First-principles data

AlRh2S4 (space group C2/m, #12), (22-1) facet by r2SCAN+rVV10 => E_surf 0.96 J/m²
Hg4SeS3 (space group P-43m, #215), (110) facet by DFT-r2SCAN => E_surf 0.23 J/m²
Ni2Pt3 (space group I4/mmm, #139), (107) facet by DFT-r2SCAN => E_surf 1.98 J/m²
Hf2O3(OH)2 (space group P21/c, #14), (100) facet by DFT-r2SCAN => E_surf 0.23 J/m²
Y2AuAlO5 (space group P-6m2), (21-30) surface by DFT-r2SCAN => E_surf 0.95 J/m²
KPtGa4Ge2 (space group Pmm2, #25), (101) facet by r2SCAN+rVV10 => E_surf 0.79 J/m²
Sc8Se3S4 (space group C2/m, #12), (001) facet by DFT-r2SCAN => E_surf 0.63 J/m²
Ta35WN18 (space group P1, #1), (10-1) facet by DFT-r2SCAN => E_surf 2.77 J/m²